Computed values

PbGe8Si3 (P3m1), at 4 GPa; DFT-r2SCAN; volumetric change: -4.965 %
VWIrCu (#47); DFT-HSE06; transverse sound velocity v$_t$ of the polycrystalline aggregate: 2.786 km s⁻¹; elastic Debye temperature θ$_D$: 389.6 K
Tl2At3 (I41/amd); MVS; calculated band gap: 0.00 eV
BaSr$_2$SnN (#123); MACE-MPA-0 (machine-learned potential); elastic stiffness coefficient c$_{44}$: 21.58 GPa; Poisson's ratio (Voigt–Reuss–Hill average): 0.210; longitudinal sound speed in the polycrystalline material: 3.661 km s⁻¹; transverse sound velocity v$_t$ of the polycrystalline aggregate: 2.219 km s⁻¹; elastic Debye temperature θ$_D$: 230.2 K